rev-vdW-DF2 run on δ′-NbN (P63/mmc), (10-10) surface, 5.2 Å film (remark: doubtful: it includes the strain energy of another functional's geometry) finished: surface energy γ = 2.51 J m-2
DFT-PBEsol run on Hf3C2N(110) slab (I4/mmm), 9.1 Å thick film finished: D(E) averaged from about 0.2 eV below to about 0.2 eV above EF = 0.203 states/eV per atom